{"formula": "WSe₂ (6L, AbA-BcB-AbA-BcB-CaC-BcB)", "case": "site letters run upward through the stack, cations lowercase and anions uppercase", "xc": "r2SCAN+rVV10", "out-of-plane distance between the interfacial atomic planes of layers 1 and 2 from the bottom [Å]": 3.274, "out-of-plane distance between the interfacial atomic planes of layers 2 and 3 from the bottom [Å]": 3.264, "out-of-plane distance between the interfacial atomic planes of layers 3 and 4 from the bottom [Å]": 3.265, "out-of-plane distance between the interfacial atomic planes of layers 4 and 5 from the bottom [Å]": 3.265, "out-of-plane distance between the interfacial atomic planes of layers 5 and 6 from the bottom [Å]": 3.274}
{"formula": "4-layer GaSe stack in AbbA BccB CbbC AccA stacking order", "case": "site letters run upward through the stack, cations lowercase and anions uppercase", "xc": "rev-vdW-DF2", "remark": "not checked against measurements; sensitive to the choice of valence shells", "out-of-plane distance between the interfacial atomic planes of layers 1 and 2 from the bottom [Å]": 3.205, "out-of-plane distance between the interfacial atomic planes of layers 2 and 3 from the bottom [Å]": 3.242, "out-of-plane distance between the interfacial atomic planes of layers 3 and 4 from the bottom [Å]": 3.205}
{"formula": "6-layer stack of BN in Ab Ca Ab Bc Ab Bc stacking", "case": "site letters run upward through the stack, cations lowercase and anions uppercase", "xc": "optB86b-vdW", "remark": "not checked against measurements", "out-of-plane distance between the interfacial atomic planes of layers 1 and 2 from the bottom [Å]": 3.255, "out-of-plane distance between the interfacial atomic planes of layers 2 and 3 from the bottom [Å]": 3.247, "out-of-plane distance between the interfacial atomic planes of layers 3 and 4 from the bottom [Å]": 3.248, "out-of-plane distance between the interfacial atomic planes of layers 4 and 5 from the bottom [Å]": 3.246, "out-of-plane distance between the interfacial atomic planes of layers 5 and 6 from the bottom [Å]": 3.255}
{"formula": "4-layer GaS with AbbA CaaC AbbA BccB stacking", "case": "site letters run upward through the stack, cations lowercase and anions uppercase", "xc": "rev-vdW-DF2", "remark": "not checked against measurements", "out-of-plane distance between the interfacial atomic planes of layers 1 and 2 from the bottom [Å]": 3.136, "out-of-plane distance between the interfacial atomic planes of layers 2 and 3 from the bottom [Å]": 3.131, "out-of-plane distance between the interfacial atomic planes of layers 3 and 4 from the bottom [Å]": 3.136}